MnPd5Sn (space group P4/mmm) by r²SCAN with spin–orbit coupling -> Mn orbital moment for magnetization along the c axis 0.018 μ_B, Sn orbital moment for magnetization along the c axis -0.003 μ_B, Mn orbital moment for magnetization along the a axis 0.016 μ_B, Sn orbital moment for magnetization along the a axis 0.001 μ_B
tetragonal Al₂CuCr (space group No. 123) by r²SCAN with spin–orbit coupling -> Cr orbital moment for magnetization along the c axis -0.009 μ_B, Cr orbital moment for magnetization along the a axis -0.008 μ_B
tetragonal AuPt₄Pd₄ (space group No. 139) by r²SCAN with spin–orbit coupling -> Pd orbital moment for magnetization along the c axis 0.003 μ_B, Pt orbital moment for magnetization along the c axis 0.118 μ_B, Au orbital moment for magnetization along the c axis 0.016 μ_B, Pd orbital moment for magnetization along the a axis -0.001 μ_B, Pt orbital moment for magnetization along the a axis 0.141 μ_B, Au orbital moment for magnetization along the a axis 0.014 μ_B
triclinic NiCu₂Se₄ (space group No. 2) by r²SCAN with spin–orbit coupling -> nickel orbital moment m_orb for the [1 −0.71 0.92] spin direction 0.041 μ_B, nickel orbital moment m_orb for the [−0.96 1 0.78] spin direction 0.039 μ_B
MnTeSe4 (space group P2/m) by r²SCAN with spin–orbit coupling -> manganese orbital moment m_orb for the [1 0 −0.38] spin direction 0.039 μ_B
tetragonal Pt₉Fe₂Sc (space group No. 123) by r²SCAN with spin–orbit coupling -> Fe orbital moment for magnetization along the c axis 0.059 μ_B, Fe orbital moment for magnetization along the a axis 0.049 μ_B
tetragonal MnGeAsO (space group No. 129) by r²SCAN with spin–orbit coupling -> Mn orbital moment for magnetization along the c axis 0.013 μ_B, Mn orbital moment for magnetization along the a axis 0.017 μ_B
Al2VF9 (space group P-3m1) by r²SCAN with spin–orbit coupling -> V orbital magnetic moment (spin quantization axis along b) -0.039 μ_B